With HSE06, we obtain for the Ta6Nb5(001) surface (C2/m) (slab thickness = 12.4 Å) a calculated band gap of 0.00 eV.

With r²SCAN, we obtain for CsKTeCl4I2 (I-4m2) a density of 3.530 g/cm³, a mean distance to the nearest neighbour of 2.930 Å, a mean distance from Cs to its 12 nearest neighbours of 3.873 Å and a mean distance from K to its 12 nearest neighbours of 3.873 Å.

With SevenNet-l3i5 (machine-learned potential), we obtain for the Y2CuAl3(10-10) surface (P63/mmc) (slab thickness = 9.5 Å) a surface energy of 0.89 J/m2.

Calculations on the Pd4Bi3(101) surface (I4/mmm) (slab thickness = 10.4 Å) with HSE03 (remark: doubtful: it includes the strain energy of another functional's geometry) yield a surface energy of 0.76 J/m2.

With HSE06, we obtain for the (001) surface of Cd3O2Cl2 (P21/c) (8.9 Å film) a mean distance to the nearest neighbour of 2.250 Å, a distance between the film's outermost nuclei of 8.779 Å and a shortest distance between two atoms of 2.041 Å.

With GGA-PBEsol, we obtain for a neutral K interstitial in KInW2O8 (P-3m1) (36-atom cell) (remark: doubtful: the moment doesn't fit the electron count, so bands are partly filled on this k-mesh) a net spin moment of the cell of 0.895 μB and a largest spin moment on one atom of 0.043 μB.

Calculations on a neutral N interstitial in Hf6TiN7 (R-3) (28-atom supercell) with r2SCAN+SOC yield a density of states within about 0.4 eV of the Fermi level of 0.277 states/eV per atom.

With r²SCAN, we obtain for the Ga2Al3O8(110) surface (C2/m) (slab thickness = 14.5 Å) a density of states within about 0.2 eV of the Fermi level of 0.443 states/eV per atom.

Calculations on a thin (10-10)-oriented layer of Zr3C2N (≈8-Å-thick layer, film plane {211} in the underlying cubic frame, outermost C exchanged for Si) with GGA-PBEsol yield a density of states within about 0.2 eV of the Fermi level of 0.537 states/eV per atom.

Calculations on the (100) surface of CaRuSn (P4/nmm) (9.0 Å film) with PET-OMAD-S (machine-learned potential) yield a surface energy of 1.20 J/m2.

Calculations on a neutral N interstitial defect in PdBiSe (P3m1) (relative to the pure elements, supercell of 27 atoms) with HSE06 (remark: doubtful: it includes the strain energy of another functional's geometry) yield a formation energy of 2.42 eV.

With r²SCAN, we obtain for a neutral Mg-site vacancy in MgCu6Si2 (P4/mmm) (36-atom supercell) a mean outward shift of the defect site's first shell of neighbours of 0.002 Å and a largest shift of a host atom of 0.033 Å.

Calculations on Sb4Se3Te3 (Immm) with TM yield a density of states within about 0.2 eV of the Fermi level of 0.586 states/eV per atom.

With r2SCAN+SOC, we obtain for MgCu2SiSe3Te (Cm) a calculated smallest direct gap of 1.075 eV.

With GGA-PBEsol, we obtain for La2Ir2Ni (C2/m) a density of states within about 0.4 eV of the Fermi level of 0.663 states/eV per atom.

With LDA, we obtain for the Li2CdTl(110) surface (F-43m) (slab thickness = 4.8 Å) (remark: doubtful: it includes the strain energy of another functional's geometry) a surface energy of 0.78 J/m2.

With HSEsol, we obtain for the LiGdO2(001) surface (Pnma) (slab thickness = 7.9 Å) a magnetic moment of 1.75 μB/atom.

With TM, we obtain for the Fr2NbSeBr5(100) surface (I4mm) (slab thickness = 15.1 Å) an electron affinity of 4.59 eV.

Calculations on a neutral C-site vacancy in CrFe2GaC (P4/mmm) (30-atom supercell) with GGA-PBEsol yield a density of states within about 0.4 eV of the Fermi level of 0.952 states/eV per atom, a spin polarisation near the Fermi level of -12.35 %, a net spin moment of the cell of 20.94 μB and a largest spin moment on one atom of 1.470 μB.

With HSE06, we obtain for Zn on the Pd site (4-fold site) in MgLa2Pd3As4 (C222) (sublattice concentration 1/9) a density of states within about 0.4 eV of the Fermi level of 0.189 states/eV per atom.

Calculations on SiGeO4 (I-4) with GGA-PBEsol (remark: doubtful: two programs disagree under PBEsol) yield a calculated band gap of 4.75 eV.

Calculations on HfTiSe4 (Pc) with GGA-PBEsol (remark: doubtful: the gap is so narrow that the bands may be inverted) yield a hole mass (harmonic mean over directions) of 0.341 m_e.

With GGA-PBEsol, we obtain for the Ag5Se4(001) surface (I4/m) (slab thickness = 8.6 Å) a mean distance to the nearest neighbour of 2.520 Å, a distance between the film's outermost nuclei of 7.430 Å and a shortest distance between two atoms of 2.491 Å.

With r²SCAN, we obtain for the ScZnIn(11-20) surface (P63mc) (slab thickness = 6.7 Å) a mean distance to the nearest neighbour of 2.812 Å, a distance between the film's outermost nuclei of 4.986 Å and a shortest distance between two atoms of 2.655 Å.